compound; symmetry; theory; remark; result
C2 Cr2 Mo1 Nb1; Pm; r2SCAN meta-GGA; -; "mean density of states in a window of roughly ±0.2 eV centred on EF 0.759 states/eV per atom; Voigt–Reuss–Hill shear modulus 136.8 GPa; Hill-averaged Young's modulus 352.2 GPa; ν (Hill average) 0.288; polycrystalline P-wave velocity 7.747 km s⁻¹; polycrystalline transverse sound velocity 4.230 km s⁻¹"
L12 Ni3Sn; Pm-3m; optB88-vdW; doubtful: the average over energy may be far from the value at the Fermi level itself, and can even change the other way; mean density of states in a window of roughly ±0.2 eV centred on EF 0.736 states/eV per atom